DFT results

At the TPSS level, Hf2Ta3C5 (space group R-3m) shows an electronic DOS in a window of about ±0.4 eV centered on the Fermi energy of 0.267 states/eV per atom.
According to PBEsol, substitutional As on the Si site (site 2 of 3) in ordered IrGe<sub>0.25</sub>Si<sub>0.75</sub> (space group Pmc2<sub>1</sub>) (8.33% As) has an electronic DOS in a window of about ±0.4 eV centered on the Fermi energy of 0.391 states/eV per atom.
At the LDA level, substitutional N on the C site in Si<sub>7</sub>C (space group P-43m) (1 in 4) shows an electronic DOS in a window of about ±0.4 eV centered on the Fermi energy of 0.122 states/eV per atom.
At the r2SCAN level, ordered Ga<sub>0.8</sub>Al<sub>0.2</sub>As<sub>0.4</sub>Sb<sub>0.6</sub> (space group R3m) shows an electronic DOS in a window of about ±0.4 eV centered on the Fermi energy of 0.024 states/eV per atom.
At the LDA level, C15 HfZn2 (space group Fd-3m) shows an electronic DOS in a window of about ±0.4 eV centered on the Fermi energy of 0.921 states/eV per atom.
At the PBE level, a neutral Ge-on-Ti antisite defect in ordered Zr<sub>0.5</sub>Ti<sub>0.5</sub>GeSi (space group F222) (36-atom cell) shows an electronic DOS in a window of about ±0.4 eV centered on the Fermi energy of 0.411 states/eV per atom.
At the r2SCAN level, Nb substituting for Ti (site 7 of 7) in HfTi7Si8 (space group Pm) (1 in 14) shows an electronic DOS in a window of about ±0.4 eV centered on the Fermi energy of 0.363 states/eV per atom.
According to PW91, a neutral missing Sn atom in SnTaS<sub>2</sub> (space group P6<sub>3</sub>/mmc) (32-atom cell) has an electronic DOS in a window of about ±0.4 eV centered on the Fermi energy of 0.375 states/eV per atom.